HgCPN (P21/m) | HSE06 (remark: doubtful: it includes the strain energy of another functional's geometry) | mixing enthalpy with respect to P21/c HgCN2 and P21/c HgCP2 -244.8 meV per atom